{"compound": "pyrochlore Zr2Y2O7", "system": "neutral missing Zr atom, 44 atoms per supercell, pure elements as reference", "method": "PBEsol", "defect formation enthalpy ΔH_f [eV]": 16.00}
{"compound": "MoW2Si6", "space_group": "Fmmm", "system": "neutral missing Si atom (next to 3 Mo, 5 Si and 2 W), 27 atoms per supercell, pure elements as reference", "method": "r²SCAN+SOC", "remark": "doubtful: it includes the strain energy of another functional's geometry", "defect formation enthalpy ΔH_f [eV]": 2.80}
{"compound": "NbTaP2", "space_group": "Cm", "system": "neutral missing Ta atom (site 3 of 3), 36 atoms per supercell, pure elements as reference", "method": "AM05", "remark": "doubtful: it includes the strain energy of another functional's geometry", "defect formation enthalpy ΔH_f [eV]": 4.76}
{"compound": "Be4TeSe3", "space_group": "P-43m", "system": "neutral native Be interstitial, 32 atoms per supercell, pure elements as reference", "method": "r²SCAN+rVV10", "remark": "doubtful: it includes the strain energy of another functional's geometry", "defect formation enthalpy ΔH_f [eV]": 4.00}